Calculated properties

formula; symmetry; system; method; calculated electronic band gap [eV]
CoIrY2Zn; Imm2; -; DFT (r2SCAN); 0.00
(10-10)-oriented LaN2V surface; P3121; 11.2 Å slab; DFT-PBEsol; 0.00